Computed values

gas-phase reaction Al(C2H5)2(acac) → Al(C2H5)2 + acac, acac: acetylacetonate; r²SCAN+rVV10//PBE0-D3(BJ) (remark: not checked against measurements); heat of reaction, ΔH, at 298 K: 568.2 kJ mol⁻¹
gas-phase reaction Pb(NEtMe)2 → Pb(NHMe)(NEtMe) + C2H4; r²SCAN-D4//PBE0-D3(BJ) (remark: not checked against measurements); ΔrH(298 K): 79.1 kJ mol⁻¹
gas-phase protolysis Ni(CH2CHCH2)Cp + CH3OH → Ni(CH2CHCH2)(CH3O) + CpH; ωB97M-V//ωB97X-D3(BJ) (remark: this method missed its lab check on transition metals' reaction enthalpies); reaction enthalpy ΔHr (298 K): 135.8 kJ mol⁻¹; Gibbs free energy change for the reaction at 100 °C and 1 bar: 126.9 kJ mol⁻¹; Gibbs free energy change for the reaction at 200 °C and 1 bar: 124.9 kJ mol⁻¹; Gibbs free energy change for the reaction at 300 °C and 1 bar: 123.1 kJ mol⁻¹; Gibbs free energy change for the reaction at 400 °C and 1 bar: 121.4 kJ mol⁻¹
gas-phase reaction Pt(dmap)2 + H2O → Pt(OH)(dmap) + Hdmap, dmap: 1-dimethylamino-2-propoxo; ωB97M(2)//PBE0-D3(BJ) (remark: not checked against measurements); ΔrH(298 K): 201.7 kJ mol⁻¹
gas-phase addition reaction of WO2Cl2 with CH4 giving W(CH3O)(OH)Cl2; CCSD(T)//ωB97X-D3(BJ) (remark: not checked against measurements; strong spin-orbit coupling is left out); reaction enthalpy ΔHr (298 K): 239.0 kJ mol⁻¹
gas-phase reaction WCl5 + SiH4 → WHCl4 + SiH3Cl; CCSD(T)//PBE0-D3(BJ) (remark: not checked against measurements; spin-orbit coupling is treated only roughly); ΔrH(298 K): 4.6 kJ mol⁻¹
gas-phase reaction Rh(CH2CHCH2)(CO)2 → Rh(CO)2 + CH2CHCH2; CCSD(T)//PBE0-D3(BJ) (remark: not checked against measurements; the program warned about an electronic state); heat of reaction, ΔH, at 298 K: 340.1 kJ mol⁻¹
gas-phase reaction IrI3 → IrI2 + I; CCSD(T)//PBE0-D3(BJ) (remark: not checked against measurements; the program warned about an electronic state; a ground state's spin is unsure; spin-orbit coupling is treated only roughly); heat of reaction, ΔH, at 298 K: 115.6 kJ mol⁻¹
IrH(CO)4 + SiH2 → Ir(SiH3)(CO)4 (insertion, gas phase); ωB97M-V//ωB97X-D3(BJ) (remark: this method missed its lab check on transition metals' reaction enthalpies); reaction enthalpy ΔHr (298 K): -257.9 kJ mol⁻¹; Gibbs free energy change for the reaction at 100 °C and 1 bar: -199.7 kJ mol⁻¹; Gibbs free energy change for the reaction at 200 °C and 1 bar: -183.3 kJ mol⁻¹; Gibbs free energy change for the reaction at 300 °C and 1 bar: -167.0 kJ mol⁻¹; Gibbs free energy change for the reaction at 400 °C and 1 bar: -150.7 kJ mol⁻¹
gas-phase reaction Ge(dmamp)2 + HF → GeF(dmamp) + Hdmamp, dmamp: 1-dimethylamino-2-methyl-2-propoxo; ωB97M(2)//PBE0-D3(BJ) (remark: not checked against measurements); ΔrH(298 K): -31.5 kJ mol⁻¹
gas-phase reaction Ru(EtCp)(dmpd) → Ru(dmpd) + EtCp, dmpd: 2,4-dimethylpentadienyl; ωB97M-V//PBE0-D3(BJ) (remark: not checked against measurements); heat of reaction, ΔH, at 298 K: 516.0 kJ mol⁻¹
gas-phase reaction Al(C2H5)Cl2 → AlHCl2 + C2H4; r²SCAN-D4//PBE0-D3(BJ) (remark: the same calculation in ωB97M-V missed its lab check); heat of reaction, ΔH, at 298 K: 136.7 kJ mol⁻¹